Calculated properties

- K3CuC4N4 (R3c), neutral N_{C} defect (3-fold site), simulation box of 24 atoms: DFT-HSE06 calculated width of the largest electronic gap close to E_F 2.911 eV, calculated HOMO-LUMO gap 2.170 eV, net μ_spin per cell 1 μB, maximum spin magnetic moment on a single atom 0.195 μB
- Mg2Zn3CdSe4Te2 (Cm): DFT-PBEsol formation energy -0.72 eV atom⁻¹
- SrMg5 (P6/mmm): PET-OMat-S (machine-learned potential) compression modulus 29 GPa
- BaPd6Ge4 (P-6m2), Zn_{Ge} defect (9-fold site), 1 out of 12: SG4 (remark: doubtful: it includes the strain energy of another functional's geometry) substitution energy E_sub 0.33 eV
- CaFeNiSi2 (I-4m2), (100) surface, 11.6 Å film: WC D(E) averaged from about 0.2 eV below to about 0.2 eV above E_F 0.634 states/eV per atom, spin polarisation of the electronic states near the Fermi level -6.48 %, maximum spin magnetic moment on a single atom 2.150 μB
- TiAl3-type HfGa3: DFT-r2SCAN D(E) averaged from about 0.4 eV below to about 0.4 eV above E_F 0.253 states/eV per atom
- (100)-oriented Ag4Al7 surface (C2/m), film thickness 9.1 Å: HSE12s D(E) averaged from about 0.2 eV below to about 0.2 eV above E_F 0.392 states/eV per atom
- MgYPd5P2 (P4/mmm), Co_{Pd} defect (14-fold site), 1 out of 20: DFT-r2SCAN (remark: doubtful) substitution energy E_sub 1.51 eV
- Ti7C2N5 (R-3m): DFT-r2SCAN D(E) averaged from about 0.4 eV below to about 0.4 eV above E_F 0.357 states/eV per atom
- Fe3Al4 (C2/m): DFT-PBEsol D(E) averaged from about 0.4 eV below to about 0.4 eV above E_F 0.626 states/eV per atom, spin polarisation of the electronic states near the Fermi level -31.98 %, maximum spin magnetic moment on a single atom 1.934 μB
- V8Au (I4/mmm), (110) surface, 6.3 Å film: HISS D(E) averaged from about 0.2 eV below to about 0.2 eV above E_F 0.749 states/eV per atom
- L12 MnPd3: PBEsol+DMFT largest paramagnetic-state d-shell local moment at long times 4.054 μB, instantaneous d-shell moment (maximum over sites) 4.141 μB